First-principles data

Calculations on the reaction O-H* + MoO2Cl2 → O-MoO2Cl* + HCl at a full inhibitor layer of bis(dimethylamino)dimethylsilane (bound by SiMe2(NMe2)2 + H* → SiC4H12N* + C2H7N; 2.1 per nm²), less one molecule per cell, on amorphous SiO2 with 4.1 OH per nm² (1.45 nm² cell) with r2SCAN+rVV10 (remark: an unconfirmed saddle; one patch of a glass that a learned potential made; the reference layer relaxed to a lower form; the slab has a lower form) yield a Bader charge of the reacting O atom at the transition state of -1.42 e, a Bader charge of the reacting H atom at the transition state of 0.53 e, a Bader charge of the reacting Mo atom at the transition state of 2.56 e and a Bader charge of the reacting Cl atom at the transition state of -0.62 e.